[vdW-DF-C09] O₆Pb₂RuTi (No. 123) (remark: doubtful: it includes the strain energy of another functional's geometry): energy of formation = -1.90 eV per atom
[DFT-r2SCAN] BiCu₂O₂Se₂Y (No. 8): energy of formation = -1.48 eV per atom
[MACE-MPA-0 (machine-learned potential)] Cu₂LuO₄ (No. 88): energy of formation = -1.85 eV per atom
[DFT-r2SCAN] AsBaO₆Sb (No. 162): energy of formation = -2.01 eV per atom
[rev-vdW-DF2] GeTiS2Te2 (P-3m1): energy of formation = -0.50 eV per atom
[DFT-HSE06] AsCs₃F₆ (No. 225): energy of formation = -2.53 eV per atom
[PET-OMAD-S+D3(BJ) (machine-learned potential)] ClScTe (No. 59): energy of formation = -1.63 eV per atom
[DFT-PBEsol] Cu2Sn2PBi3 (C2): energy of formation = 0.14 eV per atom
[DFT (LDA)] ZrPtPb (F-43m): energy of formation = -0.80 eV per atom
[DFT-PBEsol] AuNi₂Pd₆Sn₃ (No. 12): energy of formation = -0.40 eV per atom
[DFT (LDA)] Br₆GeMn₂ (No. 163) (remark: doubtful: it includes the strain energy of another functional's geometry): energy of formation = -0.81 eV per atom
[DFT-PBEsol] Al₅Co₂Cu₂Pt (No. 12): energy of formation = -0.53 eV per atom
[WC] Li₂MgS₂SiTe₂ (No. 5): energy of formation = -0.88 eV per atom
[DFT-HSE06] As₄HgIn₄S (No. 160) (remark: doubtful: it includes the strain energy of another functional's geometry): energy of formation = -0.35 eV per atom
[r²SCAN+rVV10] BaPbS₆Ta₂ (No. 123): energy of formation = -1.28 eV per atom
[mBEEF] Y4PSe2S (P2/m) (remark: doubtful: it includes the strain energy of another functional's geometry): energy of formation = -2.01 eV per atom
[DFT-r2SCAN] BaBiPt₂Sb (No. 11): energy of formation = -0.81 eV per atom
[BEEF-vdW] O₆TaV₂Zr (No. 146) (remark: doubtful: it includes the strain energy of another functional's geometry): energy of formation = -2.49 eV per atom
[r²SCAN+D3(BJ)] Bi4Te3S3 (Cm): energy of formation = -0.32 eV per atom
[DFT-r2SCAN] MgV2TaO6 (R3): energy of formation = -2.85 eV per atom
[PET-OMAD-S (machine-learned potential)] tetragonal BMo₂: energy of formation = -0.35 eV per atom [measured: formation enthalpy -106.8 kJ/mol (tetragonal)]
[DFT-PBEsol] Cu₂GeO₄Sr (No. 121): energy of formation = -1.54 eV per atom
[DFT-HSE06] U2Hf (P6/mmm): energy of formation = 0.10 eV per atom
[HSE06+D3(BJ)] WS3 (P-1) (remark: doubtful: it includes the strain energy of another functional's geometry): energy of formation = -0.44 eV per atom
[MACE-MPA-0 (machine-learned potential)] FeNi₄SnZn₂ (No. 123) (remark: not the ground state; doubtful: it relaxed to a cell whose proportions differ from the given one's by over 8%): energy of formation = -0.12 eV per atom
[DFT (LDA)] InAl4P2As3 (Imm2) (remark: doubtful: it includes the strain energy of another functional's geometry): energy of formation = -0.46 eV per atom
[DFT (LDA)] SnV₂ (No. 63) (remark: doubtful: the cells may differ in a second way, such as a distortion that only some of them made, so their differences needn't come from the stated change): energy of formation = -0.05 eV per atom
[DFT-r2SCAN] AgScSe₂ (No. 84): energy of formation = -1.06 eV per atom
[vdW-DF-cx] CdI₂O₂Sn₂ (No. 12): energy of formation = -1.31 eV per atom
[MACE-MPA-0 (machine-learned potential)] WMo2CrC4 (Imm2), Imm2 order with 44% unlike pairs: energy of formation = -0.04 eV per atom
[DFT-r2SCAN] Ni₃RhRu₄ (No. 10): energy of formation = 0.17 eV per atom
[RPA@r²SCAN] C₄Ta₃V (No. 221): energy of formation = -0.65 eV per atom